| Formula | Symmetry | Case | Theory | Average screening-induced shift of the palladium 3d5/2 level [eV] |
|---|---|---|---|---|
| LaThPd2Si6 | P4mm | element: Pd | r2SCAN | 0.73 |
| SrPd₂Bi₂ | P2₁/m, #11 | - | r2SCAN | 0.72 |
| LaPdSi3 | I4mm | element: Pd | r2SCAN | 0.72 |
| LaPd2H2 | P6/mmm | - | r2SCAN | 0.72 |